Computed values

GaAl₇N₈ in Cm, Siᵢ, ordered phase of the alloy by r2SCAN with HSE06 band edges (remark: a lower state may be missing; an unsure finite-size correction; the host's gap may be too narrow) => (4+/2+) CTL above the VBM 2.24 eV, (4+/2+) CTL below the CBM 2.99 eV, (2+/0) CTL above the VBM 3.44 eV, (2+/0) CTL below the CBM 1.79 eV
sinoite (disilicon dinitride oxide), N_O, minimum-energy configuration at every charge state by r²SCAN (remark: one charge would lose its carrier to a band; not checked against measurements) => (+/0) CTL above the VBM -0.16 eV, dε(+1/0)/dP, referenced to the VBM 12 meV/GPa, d(EC − ET)/dp, +1/0 level 55 meV/GPa
HfZrO4 in Pc, Al on Hf's site next to C on O's site, an ordered alloy, in its lowest form at each charge by DD-r2SCAN (remark: not checked against measurements) => (3+/0) CTL above the VBM 3.74 eV, dε(+3/0)/dP, referenced to the VBM 1 meV/GPa, d(EC − ET)/dp, +3/0 level 13 meV/GPa
interstitial Pt inside the layer in free-standing monolayer 2H-MoS2 by r2SCAN+rVV10 + SOC (remark: the same atoms are lower as another defect; such values missed their lab check) => (2+/+) CTL above the VBM -0.27 eV, (2+/+) CTL below the CBM 2.00 eV, defect level ε(+2/+1) with respect to the vacuum level -6.39 eV, (+/0) CTL above the VBM 0.75 eV, (+/0) CTL below the CBM 0.98 eV, defect level ε(+1/0) with respect to the vacuum level -5.38 eV
c-boron nitride, Ta_B by r2SCAN with HSE06 band edges (remark: spin-orbit coupling matters here, and is left out; less sure for a partly filled d or f shell; the host's gap may be too narrow) => (2+/+) CTL above the VBM 2.67 eV, (2+/+) CTL below the CBM 3.12 eV, (+/0) CTL above the VBM 4.06 eV, (+/0) CTL below the CBM 1.73 eV
2H-tungsten diselenide, Siᵢ by HSE (remark: a lower state may be missing; this method missed its lab check) => (2+/0) CTL above the VBM 0.70 eV, (2+/0) CTL below the CBM 0.82 eV, (0/2−) CTL above the VBM 0.85 eV, (0/2−) CTL below the CBM 0.66 eV
β-silicon nitride, Oᵢ, spin state with total moment 1 μB for defect charge +1 and 0 μB for defect charge 0, metastable form of the defect at charge 0 by HSE => (+/0) CTL above the VBM 0.78 eV, (+/0) CTL below the CBM 4.99 eV
monoclinic gallium oxide, Co_Ga, minimum-energy configuration at every charge state by DD-r2SCAN (remark: the spin is unsure; not checked against measurements) => (+/0) CTL above the VBM 1.28 eV, dε(+1/0)/dP, referenced to the VBM 12 meV/GPa, d(EC − ET)/dp, +1/0 level 33 meV/GPa
α-alumina in R3̄c, Auᵢ, spin state with total moment 0 μB for defect charge +1 and 1 μB for defect charge 0, metastable form of the defect at charge +1 by HSE (remark: one charge is never the lowest (negative U)) => (+/0) CTL above the VBM 5.58 eV, (+/0) CTL below the CBM 2.53 eV
gallium arsenide, V_As, minimum-energy configuration at every charge state by r²SCAN => (+/−) CTL above the VBM 0.55 eV, dε(+1/-1)/dP, referenced to the VBM -56 meV/GPa, d(EC − ET)/dp, +1/-1 level 167 meV/GPa
Aurivillius-phase SrBi2Ta2O9 in Cmc21, K on Bi's site by DD-RSH-CAM (remark: the carriers may be the host's own; a charge may not be stable) => (4+/3+) CTL above the VBM 0.31 eV, (4+/3+) CTL below the CBM 4.16 eV, (3+/2+) CTL above the VBM 0.95 eV, (3+/2+) CTL below the CBM 3.53 eV
baddeleyite-type hafnium oxide, F_O–Si_Hf, minimum-energy configuration at every charge state by r²SCAN (remark: its two charges lie on unlike sites or axes; not checked against measurements) => (0/−) CTL above the VBM 4.09 eV, dε(0/-1)/dP, referenced to the VBM 49 meV/GPa, d(EC − ET)/dp, 0/-1 level -44 meV/GPa